First-principles data

Calculations on CaY2ScSe4 (calcium yttrium scandium selenide) (No. 10) with r2SCAN yield a states at the Fermi level of 0.49 per eV per atom.
Calculations on Y4Ga5Ge2 (yttrium gallium germanide) (No. 10) with r2SCAN yield a mean Bader basin volume (Y) of 16.8 Å³, a mean Bader basin volume (Ga) of 24.2 Å³ and a mean Bader basin volume (Ge) of 24.0 Å³.
With r2SCAN, we obtain for Y2Cu7Zn3 intermetallic (No. 10) a unscreened plasma energy of free electrons of 5.67 eV, a least unscreened plasma energy over polarisations of 4.92 eV, a lowest plasmon of 12.85 eV, a plasmonic quality −ε1/ε2 at 633 nm of 1.7, a sunlight absorbed by an opaque piece of 26 % and a daylight through a 10 nm film of 47 %.
With r2SCAN, we obtain for Cu3VO6 (copper vanadium oxide) (No. 36) a hole mass (along a) of 2.9 m_e and a hole mass (along c) of 3.0 m_e.
With r2SCAN, we obtain for Ca3NiIn3Sn2 intermetallic (No. 189) a unscreened plasma energy of free electrons of 3.21 eV, a least unscreened plasma energy over polarisations of 3.14 eV, a lowest plasmon of 12.18 eV, a plasmonic quality −ε1/ε2 at 633 nm of 0.25, a sunlight absorbed by an opaque piece of 43 % and a daylight through a 10 nm film of 23 %.
With r2SCAN, we obtain for BaCo6Ga12 (R-3m) a net magnetic moment of 0.00 μB/atom.
Calculations on LaBe3P3 (Pnma) with r2SCAN yield a mean Bader basin volume (La) of 20.5 Å³, a mean Bader basin volume (Be) of 2.4 Å³ and a mean Bader basin volume (P) of 28.9 Å³.
With r2SCAN+U, we obtain for Mg2CoWO6 (magnesium cobalt tungsten oxide) (No. 146) an electron mass (in the ab plane) of 2.0 m_e and an electron mass (along c) of 6.3 m_e.